We ran r2SCAN+rVV10 shifted to the HSE06 gap on K<sub>2</sub>CeS<sub>3</sub> [C2/m] and found that its computed offset of the absorption onset above the band gap is 0.10 eV, its energy at which direct absorption first reaches 10 per micrometre is 2.59 eV, its α<sub>dir</sub>(589 nm) is 0.00 per μm and its theoretical maximum power conversion efficiency of a 0.5 μm thick solar cell from direct absorption is 11.8 %.
When Y<sub>6</sub>GeP<sub>2</sub>S<sub>3</sub> [C2/m] is calculated with r²SCAN, the ε<sub>1</sub> at 633 nm is 4.3 and the dielectric loss factor ε″ at 633 nm wavelength is 6.1.
When Na<sub>3</sub>AgPu<sub>2</sub>Se<sub>6</sub> [C2/m] is calculated with r2SCAN+rVV10, the d<sub>NN</sub>(Pu–Se) is 2.82 Å, the d<sub>NN</sub>(Ag–Se) is 2.91 Å and the d<sub>NN</sub>(Na–Se) is 2.92 Å.
We ran r2SCAN shifted to the HSE06 gap on LaCuSnS<sub>3</sub> [P2<sub>1</sub>/m] and found that its static index of refraction (electronic only) is 2.68, its ion-clamped dielectric constant is 7.16, its refractive index at 589 nm is 2.95, its long-wavelength refractive-index anisotropy is 0.070, its birefringence Δn at 589 nm is 0.052 and its energy at which direct absorption first reaches 1 per micrometre is 2.59 eV.
When Cs<sub>2</sub>LiRhH<sub>6</sub> [P-3m1] is calculated with r²SCAN, the band gap pressure coefficient is 64.1 meV/GPa, the computed volume deformation potential of the band gap a<sub>V</sub> is -1.13 eV, the computed direct-gap volume deformation potential a<sub>V</sub> is -1.13 eV and the inverse volume compressibility is 17.7 GPa.
When Rb<sub>4</sub>Ca<sub>3</sub>H<sub>10</sub> [I4/mmm] is calculated with r²SCAN, the ΔH<sub>f</sub> is -0.47 eV/atom.
When C13H12F3NO2 [P21] is calculated with r2SCAN+rVV10, the electron effective mass along [010] is 1.6 m_0 and the electron mass parallel to the a-axis is 5.9 m_0.
We ran r²SCAN on La<sub>2</sub>CuGa<sub>10</sub> [I4/mmm] and found that its atomic volume is 19.3 Å³/atom.